Computed values

Co-Ir compound Co₂Ir (P-6m2) | r2SCAN+SOC (remark: not the ground state) | near-Fermi-level density of states (DOS, window half-width ≈ 0.2 eV) 0.874 states/eV per atom | maximum spin magnetic moment on a single atom 2.002 μB | largest orbital moment magnitude on any atom 0.098 μB
Mg-Ni-Ga compound Mg₂NiGa₃ (Pmm2), using the Mg₂PdGa₃ cell parameters | HSE (remark: doubtful: the k-mesh, or the interpolation on it, may be too coarse) | near-Fermi-level density of states (DOS, window half-width ≈ 0.2 eV) 0.346 states/eV per atom
TiSTe (P-3m1), -4.5% biaxial strain in the (0001) plane, other dimensions held | HSEsol | near-Fermi-level density of states (DOS, window half-width ≈ 0.2 eV) 0.368 states/eV per atom
Ni3 Sb1 Sn2 (P6/mmm) | HSE | near-Fermi-level density of states (DOS, window half-width ≈ 0.2 eV) 0.470 states/eV per atom
Sr-Rh-Ga compound SrRhGa (P4/nmm), +1.5% biaxial strain parallel to (001) | AM05 | near-Fermi-level density of states (DOS, window half-width ≈ 0.2 eV) 0.291 states/eV per atom | strain-induced change in total energy 3.809 meV/atom | average in-plane stress (σ_xx + σ_yy)/2 (tensile > 0) 1.872 GPa
V-Au-Cu compound V₃AuCu (I4mm) | MS-B86bl | near-Fermi-level density of states (DOS, window half-width ≈ 0.2 eV) 0.797 states/eV per atom
Mg-Ta-Ir compound MgTaIr₂ (Pmmm) | GGA-PBEsol | near-Fermi-level density of states (DOS, window half-width ≈ 0.2 eV) 0.446 states/eV per atom | ⟨v_F⟩ 5.695 10⁵ m/s | G_Hill 98.84 GPa | Young's modulus (Voigt–Reuss–Hill average) 255.7 GPa | direction-averaged Drude plasma frequency 5.748 eV | ρ × λ (directional average) 10.52 10⁻¹⁶ Ω m²
Zr-Rh-Ni-Zn compound ZrRhNiZn (F-43m) | r2SCAN+rVV10 | near-Fermi-level density of states (DOS, window half-width ≈ 0.2 eV) 0.698 states/eV per atom | ⟨v_F⟩ 3.997 10⁵ m/s
Sc3Pd2Mg3Si (P-62m) | HSE (remark: doubtful) | near-Fermi-level density of states (DOS, window half-width ≈ 0.2 eV) 0.475 states/eV per atom
SrAl₂GaGe (strontium aluminum gallium germanide) (Imm2) | GGA-PBEsol | near-Fermi-level density of states (DOS, window half-width ≈ 0.2 eV) 0.356 states/eV per atom | G_Hill 27.35 GPa | Young's modulus (Voigt–Reuss–Hill average) 70.80 GPa | direction-averaged Drude plasma frequency 4.921 eV | ρ × λ (directional average) 17.04 10⁻¹⁶ Ω m² | Poisson's ratio (Voigt–Reuss–Hill average) 0.294
Ca-Ir-Ag compound CaIrAg (Imma) | HSE | near-Fermi-level density of states (DOS, window half-width ≈ 0.2 eV) 0.615 states/eV per atom
C1 Hf2 N3 Ta2 (P3m1), using the Hf₂Zr₂CN₃ cell parameters | GGA-PBEsol | near-Fermi-level density of states (DOS, window half-width ≈ 0.2 eV) 0.372 states/eV per atom
W-Rh-Cu compound WRhCu₂ (P4/mmm) | GGA-PBEsol | near-Fermi-level density of states (DOS, window half-width ≈ 0.2 eV) 1.083 states/eV per atom | ⟨v_F⟩ 3.038 10⁵ m/s | G_Hill 50.66 GPa | Young's modulus (Voigt–Reuss–Hill average) 141.8 GPa | elastic stiffness coefficient c11 323.7 GPa | elastic stiffness coefficient c12 223.2 GPa
Au2Ge2BiSb (Pm), -0.5% uniaxial strain along [001] | HSE (remark: doubtful: it relaxed to a cell whose proportions differ from the given one's by over 8%) | near-Fermi-level density of states (DOS, window half-width ≈ 0.2 eV) 0.397 states/eV per atom | strain-induced change in total energy 0.119 meV/atom | uniaxial stress σ (positive in tension) -0.272 GPa
Mg-Sc-Ru compound MgSc₃Ru₂ (P4/mmm) | WC | near-Fermi-level density of states (DOS, window half-width ≈ 0.2 eV) 0.602 states/eV per atom
Ti-Au-Al compound TiAuAl (P-62m), using the TiIrAl cell parameters | GGA-PBEsol | near-Fermi-level density of states (DOS, window half-width ≈ 0.2 eV) 0.907 states/eV per atom